DFT results

When the Pd$_4$ScSn$_2$Y(11$\bar{2}$0) surface (space group R$\bar{3}$m) (9.3 Å film) is calculated with PET-OMAD-S (machine-learned potential), the surface energy per unit area is 1.08 J/m2. We ran r2SCAN+SOC on a neutral Sc vacancy in Sc2TaRh9 (space group P4/mmm) (48-atom cell, from the pure elements) (remark: doubtful: it includes the strain energy of another functional's geometry) and found that its E$_{form}$ is 4.69 eV. When La$_5$S$_4$Tl (space group I4/m) is calculated with SOGGA, the volume per atom is 25.9 Å^3/atom. We ran LDA on the BaSb$_2$Zn$_2$(100) surface (space group P4/nmm) (7.6 Å film) and found that its work function is 3.91 eV. We ran HSE06 on the (010) surface of Ba3Ag2Sn2 (space group C2/m) (9.9 Å film) and found that its work function is 2.59 eV. We ran r2SCAN+SOC on the LaPd$_2$Sb$_2$Zr(11$\bar{2}$0) surface (space group P$\bar{3}$m1) (9.1 Å film) and found that its calculated band-gap energy is 0.00 eV. We ran PBEsol on CoHfSi$_2$Zr (space group I$\bar{4}$m2) and found that its elastic stiffness c13 is 114.8 GPa, its elastic stiffness c33 is 242.9 GPa, its elastic stiffness c44 is 25.30 GPa, its largest local magnetic moment (spin contribution) is 0.777 Bohr magnetons, its Voigt-Reuss-Hill Poisson ratio ν$_{VRH}$ is 0.382 and its aggregate compressional wave velocity V$_P$ is 5.031 km/s. We ran HSE06 on the AlCo$_2$Mo(110) surface (space group P4/mmm) (3.8 Å film) and found that its work function is 4.43 eV. When SrSn2Te3 (space group C2/m) is calculated with r2SCAN+SOC, the ΔE$_f$ is -0.81 eV atom⁻¹. When a (010) surface slab of InTi$_5$ (about 12 Å thick, with Sc for the outermost Ti) is calculated with PBEsol, the work function is 3.72 eV. We ran HSE06 on a (100) film of Hf4Ru3Ir (about 11 Å thick ({110} on the underlying cubic axes), with Pt for the outermost Ru) and found that its D(E) averaged from about 0.2 eV below to about 0.2 eV above E$_F$ is 0.288 states/eV per atom. We ran MACE-MPA-0 (machine-learned potential) on IrV$_9$ (space group C2/m) and found that its ΔE$_f$ is -0.22 eV atom⁻¹. We ran r2SCAN+rVV10 on the HfSbTe(100) surface (space group Immm) (9.6 Å film) and found that its D(E) averaged from about 0.2 eV below to about 0.2 eV above E$_F$ is 0.259 states/eV per atom. We ran PBEsol+DMFT on an yttrium-for-gold substitution in A15 AuV$_3$ (space group Pm$\bar{3}$n) (1 in 8) and found that its maximum PM-phase persistent d-shell moment is 0.501 Bohr magnetons and its largest instantaneous d-electron local moment is 2.015 Bohr magnetons. When a cobalt-for-platinum substitution (site 1 of 2) in Al$_{16}$Pt$_7$Ti$_6$ (space group Fm$\bar{3}$m) (1 in 7) is calculated with HSE06, the D(E) averaged from about 0.4 eV below to about 0.4 eV above E$_F$ is 0.238 states/eV per atom. We ran BEEF-vdW on AuFeSc$_2$ (space group P4/mmm) and found that its D(E) averaged from about 0.4 eV below to about 0.4 eV above E$_F$ is 0.613 states/eV per atom. We ran BEEF-vdW on a gallium-for-tin substitution (site 1 of 2) in Pt$_{12}$Sn$_3$Ti (space group P4/mmm) (1 in 6) (remark: doubtful: it includes the strain energy of another functional's geometry) and found that its substitution energy is -0.28 eV. When Ca substituting for Cu in T′-La2CuO4 (space group I4/mmm) (1 in 5) is calculated with SevenNet-0 (machine-learned potential), the substitution energy is -3.96 eV. We ran LDA on a neutral Rh vacancy in YRhAu2 (space group P4/mmm) (32-atom cell) and found that its D(E) averaged from about 0.4 eV below to about 0.4 eV above E$_F$ is 0.337 states/eV per atom. We ran HISS on a neutral missing palladium atom in BaGe$_2$Pd (space group R$\bar{3}$m) (52-atom cell) and found that its D(E) averaged from about 0.4 eV below to about 0.4 eV above E$_F$ is 0.261 states/eV per atom. When the AuHfPt$_2$(110) surface (space group P4/mmm) (12.2 Å film) is calculated with PBEsol, the work function is 4.90 eV. When a neutral missing sulfur atom (site 1 of 2) in Mo$_3$S$_2$Se$_6$Ti (space group P3m1) (48-atom cell) is calculated with HSE06, the D(E) averaged from about 0.4 eV below to about 0.4 eV above E$_F$ is 0.091 states/eV per atom. When the HgTe$_2$Zn(100) surface (space group Pna2$_1$) (7.7 Å film) is calculated with HSE06, the calculated min. direct gap is 1.850 eV. We ran r2SCAN on the CoCuP$_2$Sr$_2$(11$\bar{2}$0) surface (space group P$\bar{6}$m2) (7.8 Å film) and found that its largest local magnetic moment (spin contribution) is 1.851 Bohr magnetons.